Task: estimate the PET-OMAD-S (machine-learned potential) result for Pt$_4$Pd$_4$Zn(110) surface (I4/mmm) (11.6 Å thick film).
Answer: surface formation energy 1.82 J m⁻²

Task: estimate the r2SCAN result for NbMo4Cr (P4/mmm).
Answer: a 3.128 Å, c 9.399 Å, ρ 9.544 g/cc, average nearest-neighbor distance 2.694 Å and smallest interatomic separation 2.664 Å

Task: estimate the SevenNet-0 (machine-learned potential) result for Zr2CoGe2 (C2/m).
Answer: atomic volume 17.1 Å^3/atom

Task: estimate the HSE06 result for SnFeLa2O6 (R-3, No. 148) (remark: not the ground state; doubtful).
Answer: calculated maximum bandgap in the neighbourhood of the Fermi energy 2.993 eV

Task: estimate the BEEF-vdW result for Au$_3$Cu (R$\bar{3}$m).
Answer: mean density of states in a window of roughly ±0.2 eV centred on E$_F$ 0.283 states/eV per atom and average v$_F$ 12.18 10⁵ m/s

Q: What does r2SCAN+rVV10 give for CoPtCu$_4$(10$\bar{1}$0) surface (P$\bar{3}$m1) (13.5 Å thick film)?
A: The work function Φ is 4.81 eV.

Task: estimate the MACE-MPA-0 (machine-learned potential) result for Na3Ba3PBi2 (P-62m).
Answer: G$_H$ 16.41 GPa, polycrystalline Young's modulus (Hill) 41.59 GPa, elastic tensor component C$_{11}$ 47.49 GPa, elastic tensor component C$_{12}$ 20.62 GPa, elastic tensor component C$_{13}$ 19.67 GPa and elastic tensor component C$_{33}$ 53.74 GPa

Task: estimate the HISS result for OsGa$_2$(001) surface (Fddd) (8.7 Å thick film) (remark: doubtful: it includes the strain energy of another functional's geometry).
Answer: surface formation energy 2.30 J m⁻²

Q: What does PBEsol+SOC give for NdCoGe$_2$(001) surface (Cmcm) (4.1 Å thick film)?
A: The mean density of states in a window of roughly ±0.2 eV centred on E$_F$ is 1.915 states/eV per atom, the maximum local spin moment is 3.121 Bohr magnetons and the largest magnitude of the atomic orbital moment μ$_L$ is 2.301 Bohr magnetons.

Q: What does HSEsol give for In$_3$Al$_2$P$_3$Sb$_2$(11$\bar{2}$0) surface (R3m) (6.3 Å thick film)?
A: The EA is 4.56 eV.

Q: What does vdW-DF2 give for Y$_3$RuAu$_2$ (P4/mmm)?
A: The mean density of states in a window of roughly ±0.2 eV centred on E$_F$ is 0.640 states/eV per atom.

Task: estimate the MACE-MPA-0 (machine-learned potential) result for SrLa5In6 (Immm).
Answer: heat of formation -0.50 eV/atom

Q: What does r2SCAN give for Cu2RhSe4 (P2/m)?
A: The calculated band gap E$_g$ is 0.00 eV.

Q: What does HSE06+D3 give for Li$_4$H$_{16}$AsP$_3$C$_4$O$_{12}$ (P1)?
A: The average distance from As to its 4 nearest neighbors is 1.745 Å.

Q: What does MACE-MPA-0 (machine-learned potential) give for tin substituting for antimony (site 6 of 8) in In$_2$Ga$_3$Al$_3$Sb$_8$ (P1) (on 1 of 16 sublattice sites)?
A: The ΔE$_{sub}$ is 0.53 eV.

Task: estimate the HISS result for an atomically thin sheet of Sb$_2$STe$_2$ (R$\bar{3}$m) (2 layers thick).
Answer: calculated band gap E$_g$ 1.03 eV

Task: estimate the r2SCAN result for a neutral Ti-on-Al antisite in LaTiAlGe2 (I-4m2) (25-atom cell).
Answer: mean density of states in a window of roughly ±0.4 eV centred on E$_F$ 0.695 states/eV per atom

Task: estimate the r2SCAN+rVV10 result for germanium substituting for antimony in SbSeCl (R$\bar{3}$m) (on 1 of 8 sublattice sites) (remark: doubtful: it includes the strain energy of another functional's geometry).
Answer: ΔE$_{sub}$ 0.53 eV

Q: What does HSE06 give for bromine substituting for oxygen (next to 2 Sc and 1 Ta) in wolframite-type ScTaO$_4$ (on 1 of 16 sublattice sites)?
A: The calculated maximum bandgap in the neighbourhood of the Fermi energy is 3.014 eV, the calculated occupied-unoccupied gap is 1.637 eV and the total spin moment per cell is 1 Bohr magnetons.

Q: What does r2SCAN give for an atomically thin sheet of Cu$_2$ZrS$_3$?
A: The a is 3.657 Å, the b is 10.98 Å and the out-of-plane distance between the outermost atoms is 3.154 Å.

Q: What does MACE-MPA-0 (machine-learned potential) give for IrRhCoNi (R3m)?
A: The heat of formation is 0.07 eV/atom.

Q: What does r2SCAN+SOC give for Rh$_5$Cu(101) surface (P4/mmm) (7.8 Å thick film)?
A: The mean density of states in a window of roughly ±0.2 eV centred on E$_F$ is 1.496 states/eV per atom.

Task: estimate the LDA result for nickel substituting for aluminum in zinc-blende AlAs (on 1 of 16 sublattice sites) (remark: doubtful: the moment doesn't fit the electron count, so bands are partly filled on this k-mesh).
Answer: total spin moment per cell 1.888 Bohr magnetons and maximum local spin moment 0.844 Bohr magnetons

Task: estimate the mBEEF result for CaNiSi$_2$(001) surface (Cmcm) (5.8 Å thick film) (remark: doubtful: it includes the strain energy of another functional's geometry).
Answer: surface formation energy 1.29 J m⁻²